Crystal, Case, Theory, Remark, Result
amorphous Ga2O3, "O atom (bonded to 3 Ga at 1.82 to 2.00 Å), non-defective cell, melt-quench realization 6", r2SCAN with semicore states, such values missed their lab check; a learned potential made the glass, ¹⁷O quadrupole coupling C_Q (eQV_zz/h) 5.71 MHz
reaction AlCpI* → AlI* + (Cp)* on Al-terminated NiAl(100), -, rev-vdW-DF2, "this method puts whole depositions too far uphill; an adsorbate's ring lies on the surface, and has nearly left its metal", "reaction energy relative to isolated adsorbed species, without coadsorbate interactions -0.72 eV"